Simulation summary

r2SCAN+rVV10 run on orthorhombic WMo3S6Se2 in Imm2, 2 GPa finished: hole conductivity effective mass (directional harmonic mean) = 0.700 m0
HLE17 run on rhombohedral Ge2BiNbO6 in R3 finished: hole conductivity effective mass (directional harmonic mean) = 0.926 m0
r²SCAN run on monoclinic Pb4SSe2Te in C2/m, +0.75% (001) biaxial strain (remark: doubtful) finished: hole conductivity effective mass (directional harmonic mean) = 0.153 m0
r²SCAN run on rhombohedral Ag2MgC2O6 in R-3, in the Na2MgC2O6 lattice (remark: doubtful) finished: hole conductivity effective mass (directional harmonic mean) = 3.251 m0
r2SCAN+D4 run on C2H6N10O2 in P-1, -1% biaxial strain in the (001) plane (remark: doubtful) finished: hole conductivity effective mass (directional harmonic mean) = 4.064 m0
GGA-PBEsol run on tetragonal Ca3HfGeO7 in I4mm finished: hole conductivity effective mass (directional harmonic mean) = 1.285 m0
r²SCAN run on GeBiSbS4, nanosheet finished: hole conductivity effective mass (directional harmonic mean) = 1.021 m0
OFR2 run on tetragonal MgCu2SiSe4 in I-42m finished: hole conductivity effective mass (directional harmonic mean) = 0.385 m0
mTASK run on orthorhombic CS2 in Cmce (remark: doubtful) finished: hole conductivity effective mass (directional harmonic mean) = 2.284 m0
LDA run on tetragonal NaCu2VS4 in P-42m, in the NaCu2VSe4 lattice (remark: doubtful) finished: hole conductivity effective mass (directional harmonic mean) = 0.848 m0
GGA-PBEsol run on trigonal LaMnSbO6 in P312, 9 GPa (remark: doubtful) finished: hole conductivity effective mass (directional harmonic mean) = 3.294 m0
r2SCAN+rVV10 run on triclinic C6H7FO3 in P1, 1 GPa (remark: doubtful) finished: hole conductivity effective mass (directional harmonic mean) = 6.479 m0